Formula, Symmetry, System, Functional, Result
RbGdP₂S₆, P-1, -, r2SCAN+rVV10 shifted to the HSE06 gap, refractive index at long wavelengths 2.24; electronic permittivity 5.01; refractive index at 589 nm 2.33; birefringence at long wavelengths 0.191; birefringence at 589 nm 0.211; Abbe number 19
CsTl₂NpCl₆, P2₁/c, -, r2SCAN+U, field gradient Vzz (Cs) -7.28 ×10²¹ V/m²; field gradient's asymmetry (Cs) 0.39; quadrupole coupling size (Cs) 0.604 MHz; highest NQR line (Cs) 0.127 MHz; field gradient Vzz (Tl) 2.89 ×10²¹ V/m²; field gradient's asymmetry (Tl) 0.20
C₆H₈Cl₂N₂Pt, P2/c, -, r2SCAN+rVV10, calculated band gap 1.74 eV
Er₂(SeO₃)₃, P-1, -, r2SCAN, electron mass (at 23° from [11−1]) 1.3 m_e; electron mass (at 21° from [1−11]) 1.9 m_e; electron mass (at 2° from [011]) 4.0 m_e
LaNi2SnN, Cmcm, -, r2SCAN, nearest neighbours (Ni–N) 1.88 Å; nearest neighbours (Ni–Sn) 2.56 Å; nearest neighbours (La–N) 2.62 Å
CsMnN2, Cmce, -, r2SCAN, calculated band gap 0.00 eV
La₄GaSbO, Cmcm, -, r2SCAN+rVV10, net spin moment (with spin-orbit coupling) 1.35 μB per formula unit
Ba₃H₅Br, Cmcm, -, r2SCAN shifted to the HSE06 gap, onset of direct absorption at 1 per μm 3.82 eV; calculated onset above band gap 0.27 eV; onset of direct absorption at 10 per μm 4.25 eV; direct absorption at 589 nm 0.00 per μm; efficiency of an ideal solar cell 0.5 μm thick by direct absorption 0.2 %
Sr3V2H2O5, Immm, -, r2SCAN, quadrupole coupling size (H) 0.071 MHz; highest NQR line (H) 0.054 MHz
Tl₃Pb₂CeTe₆, C2/m, -, r2SCAN+rVV10, states at the Fermi level 0.61 per eV per atom
Co2CrAl, Fm-3m, -, r2SCAN, reflectance (450 nm) 62 %; reflectance (550 nm) 54 %; reflectance (633 nm) 48 %; reflectance (650 nm) 48 %
La₂PtP, R-3m, -, r2SCAN+rVV10, interband ε2 (3 eV) 22; interband ε2 (5 eV) 6.2
CaPdAu₆, P4/mmm, -, r2SCAN, formation energy -0.30 eV/atom
Cs3PmSb2O6, P-3m1, 121Sb Mössbauer spectrum, r2SCAN, isomer shift against InSb (Sb) 0.54 mm/s; quadrupole coupling (Sb) 12.78 mm/s; field gradient Vzz (Sb) -29.1 ×10²¹ V/m²; field gradient's asymmetry (Sb) 0.00
InS, R3m, -, r2SCAN+rVV10, "electrons per atom (filled shells, In 5s) 1.1; band centre from the valence band top (filled shells, In 5s) -5.70 eV; electrons per atom (filled shells, In 5p) 1.6; electrons per atom (filled shells, S 3p) 4.6; band centre from the valence band top (filled shells, S 3p) -2.94 eV"
KNiCoCl₆, P312, -, r2SCAN+U+rVV10, field gradient Vzz (Cl) 14.2 ×10²¹ V/m²; field gradient's asymmetry (Cl) 0.95; quadrupole coupling size (Cl) 28.1 MHz; highest NQR line (Cl) 16.1 MHz